Simulation summary

At the dielectric-dependent PBE0 level, amorphous Hf0.7Si0.3O1.45N0.36 on 4H-SiC (remark: a learned potential made the glass) shows a calculated electronic band gap of the insulating layer of 5.270 eV.

At the dielectric-dependent PBE0 level, Al₀.₈B₀.₂O₁.₅/4H-SiC (remark: a learned potential made the glass) shows a calculated electronic band gap of the insulating layer of 7.681 eV.

At the dielectric-dependent PBE0 level, Zr₀.₆La₀.₄O₁.₈/Ga₂AsSb (remark: a learned potential made the glass; this method failed its lab check) shows a calculated electronic band gap of the insulating layer of 5.532 eV.

At the dielectric-dependent PBE0 level, amorphous Tb0.6In0.4O1.5 on monolayer WSe2 (remark: a learned potential made the glass; this method failed its lab check; 4f levels left out) shows a calculated electronic band gap of the insulating layer of 4.255 eV.

According to dielectric-dependent PBE0, Si₀.₅Sr₀.₅O₁.₀₉N₀.₂₇/GaN (remark: a learned potential made the glass) has a calculated electronic band gap of the insulating layer of 5.595 eV.

At the dielectric-dependent PBE0 level, Zr₀.₈B₀.₂O₁.₆₃N₀.₁₈/single-layer MoS₂ (remark: a learned potential made the glass; this method failed its lab check) shows a calculated electronic band gap of the insulating layer of 4.986 eV.

According to dielectric-dependent PBE0, amorphous Zr0.9Ga0.1O1.95 on GaN (remark: a learned potential made the glass) has a calculated electronic band gap of the insulating layer of 5.646 eV.

At the dielectric-dependent PBE0 level, DyTaO₄/4H-SiC (remark: a learned potential made the glass; 4f levels left out) shows a calculated electronic band gap of the insulating layer of 5.837 eV.

At the dielectric-dependent PBE0 level, Si₀.₇Y₀.₃O₁.₈₅/GaN (remark: a learned potential made the glass) shows a calculated electronic band gap of the insulating layer of 7.812 eV.

According to dielectric-dependent PBE0, Si₀.₅Ti₀.₅O₁.₂₂N₀.₅₂/InGaP₂ (remark: a learned potential made the glass; this method failed its lab check) has a calculated electronic band gap of the insulating layer of 4.572 eV.

At the dielectric-dependent PBE0 level, TiO₂/single-layer MoSe₂ (remark: a learned potential made the glass; this method failed its lab check) shows a calculated electronic band gap of the insulating layer of 4.660 eV.

According to dielectric-dependent PBE0, amorphous Ta1O1.52N0.65 on 4H-SiC (remark: a learned potential made the glass) has a calculated electronic band gap of the insulating layer of 3.814 eV.

According to dielectric-dependent PBE0, Ti₀.₆Al₀.₄O₁.₈/single-layer MoS₂ (remark: a learned potential made the glass; this method failed its lab check) has a calculated electronic band gap of the insulating layer of 5.345 eV.

At the dielectric-dependent PBE0 level, Mg₀.₇Al₀.₃O₁.₁₅/Ge (remark: a learned potential made the glass; this method failed its lab check) shows a calculated electronic band gap of the insulating layer of 6.148 eV.

At the dielectric-dependent PBE0 level, ZrN₀.₃₆O₁.₄₅/SiGe (remark: a learned potential made the glass; this method failed its lab check) shows a calculated electronic band gap of the insulating layer of 4.139 eV.

According to dielectric-dependent PBE0, Sc₀.₆La₀.₄O₁.₅/4H-SiC (remark: a learned potential made the glass) has a calculated electronic band gap of the insulating layer of 5.620 eV.

According to dielectric-dependent PBE0, BN₀.₃₉O₀.₉₁/InGaAs₂ (remark: a learned potential made the glass; this method failed its lab check) has a calculated electronic band gap of the insulating layer of 8.107 eV.

At the dielectric-dependent PBE0 level, Dy₂Ti₂O₇/Ge₇Sn (remark: a learned potential made the glass; this method failed its lab check; 4f levels left out) shows a calculated electronic band gap of the insulating layer of 5.119 eV.

According to dielectric-dependent PBE0, amorphous Y0.8Ti0.2O1.6 on 4H-SiC (remark: a learned potential made the glass) has a calculated electronic band gap of the insulating layer of 5.506 eV.

At the dielectric-dependent PBE0 level, Ge₀.₄Zr₀.₆O₂/3C-SiC (remark: a learned potential made the glass; this method failed its lab check) shows a calculated electronic band gap of the insulating layer of 6.122 eV.

At the dielectric-dependent PBE0 level, amorphous Y0.8Be0.2O1.4 on Si (remark: a learned potential made the glass; this method failed its lab check) shows a calculated electronic band gap of the insulating layer of 6.022 eV.

According to dielectric-dependent PBE0, Si₀.₈Tm₀.₂O₁.₉/4H-SiC (remark: a learned potential made the glass; 4f levels left out) has a calculated electronic band gap of the insulating layer of 8.407 eV.

According to dielectric-dependent PBE0, Al₀.₆Ti₀.₄O₁.₇/GaN (remark: a learned potential made the glass) has a calculated electronic band gap of the insulating layer of 5.853 eV.

At the dielectric-dependent PBE0 level, amorphous P2O5 on InAs (remark: a learned potential made the glass; this method failed its lab check) shows a calculated electronic band gap of the insulating layer of 8.908 eV.